interstitial H near the interface of amorphous Al2O3 on amorphous SiO2, 0.7 Å into the amorphous SiO2 from interface 1, bonded to 1 O at charge +1, bonded to 2 Al at charge -1 by HSE06 (remark: one site in one model; its depth differs with its charge; this method missed its lab check) => (+1/-1) charge transition level above the a-Al2O3 VBM 3.68 eV, (+1/-1) charge transition level below the CBM of amorphous Al2O3 1.76 eV, (+1/-1) charge transition level above the a-SiO2 VBM 4.20 eV, (+1/-1) charge transition level below the CBM of amorphous SiO2 3.27 eV